Calculated properties

formula  symmetry  system  method  result
orthorhombic CsPbBr3  Pnma  (010) surface, 7.0 Å film  DFT-PBE  calculated band gap 3.11 eV
CdI2-type PtSe$_2$  -  two-dimensional (2D) nanosheet, 1 layer  DFT (LDA)  cleavage energy 0.43 J/m²